Computed values

ZrTiN2 in Fd-3m by r2SCAN, from the optical spectrum => plasma frequency of the Drude term 7.02 eV
SrSiP2 in I-42d by r2SCAN+rVV10 => mass per unit volume 3.25 g/cm^3, E_coh per atom 4.30 eV atom⁻¹
AcSn2 in Cmcm by PBE => formation enthalpy -0.6 eV atom⁻¹
ZrTiGeO6 in P312 by r2SCAN => high-frequency dielectric constant 5.11, lowest optic-mode frequency ω_opt,min 100 cm⁻¹, max. Gamma-point phonon frequency (incl. LO/TO splitting) 773 cm⁻¹, greatest of the three principal refractive indices 2.29, largest principal Born effective charge of Zr 7.03 e